First-principles data

Task: estimate the r²SCAN+rVV10 result for K2ScHBr6 in P-1.
Answer: EFG V_zz (K) 1.20 ×10²¹ V/m², K-site field-gradient asymmetry parameter 0.49, magnitude of e²qQ/h at the K site 1.75 MHz, position of the highest-frequency peak in the potassium NQR spectrum 0.906 MHz, EFG V_zz (Sc) 2.77 ×10²¹ V/m² and Sc-site field-gradient asymmetry parameter 0.43